Simulation summary

bare (110) face of InP, surface P atom (bonded to In, and to 3 O of the adsorbate; 1.9 Å below the adsorbate-free surface's top heavy atom) beside reacted O3 (split into 3 × O (on In and P)), surface coverage 0.68 nm⁻²; PBEsol ΔSCF on r²SCAN+rVV10 geometries (remark: its lab check passed, but had no case like this; other products may be lower); P 2p3/2 BE (vs. E_vac of the adsorbate-free surface, one-point calibration to experiment): 136.59 eV; ΔEB(P 2p3/2) relative to the substrate line: 3.09 eV